Q: What does r²SCAN+U give for Fe3CrSn2(PO4)6 [R3, no. 146]?
A: The C11 is 180 GPa, the C12 is 63.4 GPa, the C13 is 74.5 GPa, the C33 is 210 GPa, the C44 is 37.4 GPa and the C14 is 4.4 GPa.